{"compound": "YPbPS", "system": "slab cut parallel to the (110) plane, roughly 12 angstroms thick, using the ordered phase's crystallographic axes, outermost yttrium atoms replaced by scandium", "method": "PBE", "WF [eV]": 3.72}
{"compound": "TiAl₂", "system": "slab cut parallel to the (001) plane, thickness of about 12 Å, with substitution of the outermost Al by Ge", "method": "r²SCAN", "WF [eV]": 3.84}
{"compound": "HfMnGe", "space_group": "P6̄2m", "system": "(101̄0) face, 22.6 Å thick film", "method": "r²SCAN", "remark": "doubtful", "WF [eV]": 3.65}
{"compound": "triiron silicide (Fe₃Si)", "space_group": "Fm3̄m", "system": "(110) face, 5.9 Å thick film", "method": "WC", "WF [eV]": 4.67}
{"compound": "magnesium monoxide (MgO)", "system": "slab cut parallel to the (0001) plane, thickness of about 11 Å, with substitution of the outermost Mg by Ni", "method": "LDA", "WF [eV]": 5.24}
{"compound": "NiCuIn", "space_group": "P3m1", "system": "(112̄0) face, 4.3 Å thick film", "method": "LDA", "WF [eV]": 4.69}
{"compound": "CoNiGeSi", "space_group": "P2₁/m", "system": "(001) face, 11.7 Å thick film", "method": "PBEsol", "WF [eV]": 4.49}
{"compound": "Zr₂TiN₃", "space_group": "Immm", "system": "(001) face, 4.7 Å thick film", "method": "PBEsol", "WF [eV]": 3.13}
{"compound": "titanium monoaluminide (TiAl)", "space_group": "P4/nmm", "system": "(100) face, 7.0 Å thick film", "method": "PBEsol", "WF [eV]": 3.58}
{"compound": "AgInSn", "space_group": "Cm", "system": "(010) face, 10.6 Å thick film", "method": "PBEsol", "WF [eV]": 3.95}
{"compound": "elemental tin (Sn)", "space_group": "P6₃/mmc", "system": "(0001) face, 15.4 Å film with H-terminated surfaces", "method": "PBE", "remark": "doubtful", "WF [eV]": 4.56}
{"compound": "W", "space_group": "Im-3m", "system": "(110) surface, 4.5 Å film", "method": "LDA+SOC", "WF [eV]": 4.86, "measured": "work function 5.25 eV ((110) face, clean surface before Cs exposure)"}